First-principles data

crystal	symmetry	case	method	electron effective mass m* [m₀]
ZrGeO4	Cmmm	-	LDA (VWN)	0.37
CSi5N8	R-3m	-	GFN1-xTB (tight binding)	0.52
ZrSn2GeSi2N8	Pm	-4.5% uniaxial strain along [001], other dimensions held	DFT (LDA)	0.32
Ca2TiSiO6	P4/mmm	-	DFT-PBE	0.54